Simulation summary

Q: What does BLYP give for the (11-20) surface of InGaAs2 (space group P3m1) (thickness t = 10.3 Å) (remark: doubtful: it includes the strain energy of another functional's geometry)?
A: The specific surface energy is 0.3 J m⁻².